* C2H5* → CH3* + CH2* on Rh(100): harmonic transition-state theory on r²SCAN+rVV10//rev-vdW-DF2 (remark: the same calculation in rev-vdW-DF2 missed its lab check on barriers) log10(k_f/s⁻¹) at 200 °C 2.4, log10(k_f/s⁻¹) at 300 °C 4.3, log10(k_f/s⁻¹) at 400 °C 5.7, log10 of the site-normalized backward rate constant in s⁻¹ at unit coverages, 300 °C 1.6
* β-Si3N4, B_Si–Si_N pair, charge +1, spin 1/2, on the N site with 3 Si at a mean 1.73 Å, about C1 symmetry, nucleus: Si with 3 N at 1.70 to 1.73 Å and 1 Si at 2.21 Å, 2.21 Å from the atom with the most spin: r²SCAN on HSE06 geometries local spin population from Voronoi analysis 0.024 electrons
* a-SiO2 (4.1 OH/nm²), etch step (*O)SiF3 + H(g) → *OH + SiF3(g) (H• breaking the last Si-O back bond, from the O side; once the site has reacted with 2 HF), at a site with one Si that starts bonded to F at 1.56, F at 1.57, F at 1.57 and O at 1.60 Å, whose 1.60 Å bond breaks, 1.45 nm² cell: r²SCAN+rVV10 (remark: one patch of a glass that a learned potential made; one site of one small amorphous model; the surface is metastable, as it has a lower form) energy of the highest occupied state of the initial slab, referenced to vacuum -8.19 eV, lowest unoccupied level of the slab relative to the vacuum level before reaction -1.76 eV, highest occupied eigenvalue of the reacted slab, referenced to the vacuum level, with no gas-phase products present -7.99 eV, lowest unoccupied energy level of the slab relative to vacuum after the reaction step and removal of any gaseous product -1.54 eV
* added carbon atom in amorphous WN, in one cell, at the most stable site, with nearby atoms W 2.01, W 2.01, W 2.22, W 2.22, W 2.31 Å away, without zero-point energy: RPBE on rescaled r²SCAN geometries (remark: not checked against measurements; a most stable site has a host atom moved to another place, and a lower one may have been missed; a learned potential made the glass) solution energy per atom at the lowest-energy site, referenced to diamond 0.21 eV